Calculated properties

Within ωB97M-V//ωB97X-D3(BJ), the gas-phase silylation MoCp2Cl2 + SiH4 → Mo(SiH3)CpCl2 + CpH (remark: not checked against measurements) is found to have a ΔH‡(298 K) relative to separated reactants on the triplet surface of 190.8 kJ/mol.
Within ωB97M-V//ωB97X-D3(BJ), the gas-phase proton-transfer reaction Nb(CH3)3Cl2 + HI → Nb(CH3)3ClI + HCl (remark: this method missed its lab check on activation energies) is found to have an enthalpy of activation at 298 K (singlet pathway, from separated reactants) of 55.7 kJ/mol.
the gas-phase protolysis Hf(CH3O)(OH)3 + H2O → Hf(OH)4 + CH3OH was studied in ωB97M-V//ωB97X-D3(BJ) (remark: this method missed its lab check on activation energies; the saddle lies below the separated products), where its enthalpy of activation at 298 K (singlet pathway, from separated reactants) equals -13.3 kJ/mol.
Within CCSD(T)//ωB97X-D3(BJ), the gas-phase ligand exchange via proton transfer TiF4 + CH3C(O)OH → Ti(CH3C(O)O)F3 + HF (remark: the same calculation in ωB97M-V missed its lab check on activation energies; the saddle lies below the separated products; its basis overbinds saddles with such heavy atoms, so the barrier is probably too low) is found to have an enthalpy of activation at 298 K (singlet pathway, from separated reactants) of 7.6 kJ/mol.
Within r2SCAN-D4//ωB97X-D3(BJ), the gas-phase reaction Mo(cyclo[CH2CHCHCHCHCHCH])(CO)2 + Si(CH3)(OSiH3)3 → Mo(cyclo[CH2CHCHCHCHCHCH])(Si(OSiH3)3)(CH3)(CO)2 (second reactant: a molecular model of a methyl; surface modeled: a low-k organosilicate) (remark: not checked against measurements) is found to have an enthalpy of activation at 298 K (singlet pathway, from separated reactants) of 14.7 kJ/mol.
the gas-phase proton-transfer reaction SiF3NH2 + NH3 → SiF2(NH2)2 + HF was studied in ωB97M-V//ωB97X-D3(BJ) (remark: this method missed its lab check on activation energies), where its enthalpy of activation at 298 K (singlet pathway, from separated reactants) equals 81.9 kJ/mol.
Within ωB97M-V//ωB97X-D3(BJ), the gas-phase protolysis SiCl(CH3)3 + CH3SH → Si(CH3)3(SCH3) + HCl (remark: this method missed its lab check on activation energies) is found to have an enthalpy of activation at 298 K (singlet pathway, from separated reactants) of 136.5 kJ/mol.
the gas-phase abstraction Al(C2H5)3 + NH2 → Al(CH3CH)(C2H5)2 + NH3 was studied in PW6B95-D3(BJ)//ωB97X-D3(BJ) (remark: the same calculation in ωB97M-V missed its lab check on activation energies; the saddle lies below the separated products), where its H(TS) − H(separated reactants) at 298 K on the doublet (S = 1/2) surface equals -69.5 kJ/mol.
Within PBE0-D3(BJ)//ωB97X-D3(BJ), the gas-phase protolysis WOCl4 + CH3SH → WO(CH3S)Cl3 + HCl (remark: the same calculation in ωB97M-V missed its lab check on activation energies; the saddle lies below the separated products) is found to have an enthalpy of activation at 298 K (singlet pathway, from separated reactants) of 2.0 kJ/mol.
the gas-phase protolysis HfCl4 + CH3C(O)OH → Hf(CH3C(O)O)Cl3 + HCl was studied in PBE0-D3(BJ)//ωB97X-D3(BJ) (remark: the same calculation in ωB97M-V missed its lab check on activation energies), where its enthalpy of activation at 298 K (singlet pathway, from separated reactants) equals -10.1 kJ/mol.
Within PW6B95-D3(BJ)//ωB97X-D3(BJ), the gas-phase proton-transfer reaction Nb(OH)2Cl3 + H2O → Nb(OH)3Cl2 + HCl (remark: the same calculation in ωB97M-V missed its lab check on activation energies) is found to have an enthalpy of activation at 298 K (singlet pathway, from separated reactants) of 8.6 kJ/mol.
Within ωB97M-V//ωB97X-D3(BJ), the gas-phase protolysis Pt(MeCp)(CH3)3 + CH3SH → Pt(CH3S)(CH3)3 + MeCpH (MeCpH: 1-methylcyclopentadiene) (remark: this method missed its lab check on activation energies; the saddle lies below the separated products; part of the path wasn't followed, so the barrier may be higher) is found to have an enthalpy of activation at 298 K (singlet pathway, from separated reactants) of 52.1 kJ/mol.
Within PBE0-D3(BJ)//ωB97X-D3(BJ), the ligand-exchange pathway from WH(O)2Cl + SiH4 to WH2(O)2 + SiH3Cl in the gas phase (remark: not checked against measurements) is found to have an enthalpy of activation at 298 K (singlet pathway, from separated reactants) of 88.9 kJ/mol.
Within PW6B95-D3(BJ)//ωB97X-D3(BJ), the ligand-exchange pathway from Sn(CH3)4 + GeH4 to SnH(CH3)3 + GeH3CH3 in the gas phase (remark: not checked against measurements) is found to have an enthalpy of activation at 298 K (singlet pathway, from separated reactants) of 269.8 kJ/mol.
the gas-phase proton-transfer reaction SiBr4 + (CH3)2NNH2 → SiBr3NHN(CH3)2 + HBr was studied in PBE0-D3(BJ)//ωB97X-D3(BJ) (remark: the same calculation in ωB97M-V missed its lab check on activation energies; part of the path wasn't followed, so the barrier may be higher), where its enthalpy of activation at 298 K (singlet pathway, from separated reactants) equals 44.1 kJ/mol.
Within r2SCAN-D4//ωB97X-D3(BJ), the ligand-exchange pathway from SiH3OCH3 + AlH3 to SiH4 + AlH2(CH3O) in the gas phase (remark: not checked against measurements) is found to have an enthalpy of activation at 298 K (singlet pathway, from separated reactants) of -56.7 kJ/mol.
the gas-phase abstraction Mo((CH3)3CN)2(N(CH3)2)2 + OH → Mo(CH3C(CH2)(CH3)N)((CH3)3CN)(N(CH3)2)2 + H2O was studied in r2SCAN-D4//ωB97X-D3(BJ) (remark: the same calculation in ωB97M-V missed its lab check on activation energies), where its H(TS) − H(separated reactants) at 298 K on the doublet (S = 1/2) surface equals -43.6 kJ/mol.
Within r2SCAN-D4//ωB97X-D3(BJ), the gas-phase protolysis MoHCp2F + HF → MoCp2F2 + H2 (remark: the same calculation in ωB97M-V missed its lab check on activation energies) is found to have an enthalpy of activation at 298 K (singlet pathway, from separated reactants) of 157.3 kJ/mol.
the ligand-exchange pathway from GaH(CH3)2 + SiH4 to GaH2(CH3) + SiH3CH3 in the gas phase was studied in r2SCAN-D4//ωB97X-D3(BJ) (remark: not checked against measurements), where its enthalpy of activation at 298 K (singlet pathway, from separated reactants) equals 97.1 kJ/mol.
the insertion SiCl(CH3)3(g) + GeH2(g) → CH3GeH2SiCl(CH3)CH3(g) was studied in PBE0-D3(BJ)//ωB97X-D3(BJ) (remark: the same calculation in ωB97M-V missed its lab check on activation energies), where its enthalpy of activation at 298 K (singlet pathway, from separated reactants) equals 57.0 kJ/mol.
the gas-phase proton-transfer reaction Ta(CH3)3Cl2 + HI → Ta(CH3)3ClI + HCl was studied in CCSD(T)//ωB97X-D3(BJ) (remark: the same calculation in ωB97M-V missed its lab check on activation energies; its basis overbinds saddles with such heavy atoms, so the barrier is probably too low), where its enthalpy of activation at 298 K (singlet pathway, from separated reactants) equals 55.0 kJ/mol.
the gas-phase abstraction Sc(Me-amd)3 + CH3 → Sc(CH3NC(CH2)NCH3)(Me-amd)2 + CH4 (Me-amd: N,N'-dimethylacetamidinate) was studied in ωB97M-V//ωB97X-D3(BJ) (remark: this method missed its lab check on activation energies), where its H(TS) − H(separated reactants) at 298 K on the doublet (S = 1/2) surface equals 36.9 kJ/mol.
Within PW6B95-D3(BJ)//ωB97X-D3(BJ), the gas-phase protolysis SiHBr3 + H2 → SiH2Br2 + HBr (remark: the same calculation in ωB97M-V missed its lab check on activation energies) is found to have an enthalpy of activation at 298 K (singlet pathway, from separated reactants) of 217.9 kJ/mol.
Within PW6B95-D3(BJ)//ωB97X-D3(BJ), the gas-phase protolysis MoH2(EtCp)2 + N2H4 → MoH2(NH2NH)(EtCp) + EtCpH (EtCpH: 1-ethylcyclopentadiene) (remark: the same calculation in ωB97M-V missed its lab check on activation energies) is found to have an enthalpy of activation at 298 K (singlet pathway, from separated reactants) of 157.7 kJ/mol.
Within r2SCAN-D4//ωB97X-D3(BJ), the reaction of Ir(EtCp)(CO)2 with NH2 in the gas phase to form Ir(cyclo[C(CH2CH2)CHCHCHCH])(CO)2 + NH3 (remark: the same calculation in ωB97M-V missed its lab check on activation energies) is found to have a H(TS) − H(separated reactants) at 298 K on the doublet (S = 1/2) surface of 7.5 kJ/mol.
Within PW6B95-D3(BJ)//ωB97X-D3(BJ), the gas-phase protolysis Hf(N(CH3)2)4 + (CH3)2NNH2 → Hf(CH3N(CH3)NH)(N(CH3)2)3 + HN(CH3)2 (remark: the same calculation in ωB97M-V missed its lab check on activation energies) is found to have an enthalpy of activation at 298 K (singlet pathway, from separated reactants) of -21.7 kJ/mol.
Within r2SCAN-D4//ωB97X-D3(BJ), the gas-phase ligand exchange VCl4 + SiH2I2 → VCl3I + SiH2ClI (remark: not checked against measurements) is found to have a H(TS) − H(separated reactants) at 298 K on the doublet (S = 1/2) surface of 87.7 kJ/mol.
the gas-phase insertion Ti(N(CH3)2)2Cl2 + SiCl2 → Ti(N(CH3)2)2(SiCl3)Cl was studied in PW6B95-D3(BJ)//ωB97X-D3(BJ) (remark: the same calculation in ωB97M-V missed its lab check on activation energies), where its enthalpy of activation at 298 K (singlet pathway, from separated reactants) equals -45.7 kJ/mol.
Within ωB97M-V//ωB97X-D3(BJ), IrCl(CO)3 + HI → IrHClI(CO)3 (gas phase, oxidative addition) (remark: this method missed its lab check on activation energies) is found to have an enthalpy of activation at 298 K (singlet pathway, from separated reactants) of 28.6 kJ/mol.
Within PBE0-D3(BJ)//ωB97X-D3(BJ), the addition VOCl3(g) + SiH2Cl2(g) → V(SiH2ClO)Cl4(g) (remark: not checked against measurements) is found to have an enthalpy of activation at 298 K (singlet pathway, from separated reactants) of 107.2 kJ/mol.
Within PW6B95-D3(BJ)//ωB97X-D3(BJ), the gas-phase ligand exchange Sn(N(CH3)2)4 + SiH2Cl2 → Sn(N(CH3)2)3Cl + SiH2ClN(CH3)2 (remark: not checked against measurements; part of the path wasn't followed, so the barrier may be higher; a lower saddle may exist) is found to have an enthalpy of activation at 298 K (singlet pathway, from separated reactants) of -12.3 kJ/mol.
Within r2SCAN-D4//ωB97X-D3(BJ), the gas-phase proton-transfer reaction WCl5 + PH3 → W(PH2)Cl4 + HCl (remark: the same calculation in ωB97M-V missed its lab check on activation energies; strong spin-orbit coupling is left out) is found to have a H(TS) − H(separated reactants) at 298 K on the doublet (S = 1/2) surface of 58.9 kJ/mol.